- PbZrO2Se (P4/mmm), at 5 GPa: HSE06@PBE theoretical energy gap 1.34 eV
- InAlSb2 (P3m1), P3m1 order with 33% unlike pairs: DFT-PBEsol theoretical energy gap 0.35 eV
- TaWMo6 (Pm), +1% biaxial strain in the (001) plane, other dimensions held: DFT-PBEsol theoretical energy gap 0.00 eV
- CoNi2B3 (C2/m), at 1.5 GPa: WC theoretical energy gap 0.00 eV
- wurtzite GaAs: Tersoff (force field) stiffness matrix element C44 38.27 GPa, Poisson's ratio (Hill) 0.274, empirically estimated Vickers hardness 5.920 GPa, speed of sound (longitudinal, polycrystalline) 4.863 km/s, isotropic aggregate V_S 2.715 km/s, Debye temperature derived from elastic moduli 318.4 K; vs experiment: GaAs (F-43m): Poisson's ratio = 0.24, longitudinal speed of sound = 5.24 km/s, transverse speed of sound = 3.35 km/s (300 K), Debye temperature = 344 K (0 K); GaAs (zinc blende, F-43m): microindentation hardness = 721 kgf/mm², or 7.07 GPa (20 g load, PMT-3 microhardness tester)
- SiSn (Fmmm), -3.6% biaxial strain in the (010) plane: PET-OMat-S (machine-learned potential) cell volume per atom 28.0 Å3/atom
- NiPd (P-6m2): MACE-MPA-0 (machine-learned potential) modulus of rigidity (Hill average) 65.05 GPa, isotropic Young's modulus in the Voigt–Reuss–Hill (VRH) scheme 172.9 GPa, stiffness matrix element C11 259.6 GPa, stiffness matrix element C12 137.4 GPa, stiffness matrix element C13 105.1 GPa, stiffness matrix element C33 301.7 GPa
- SnSi6C7 (R3m), +1% biaxial strain in the (0001) plane: DFT-r2SCAN cell volume per atom 11.3 Å3/atom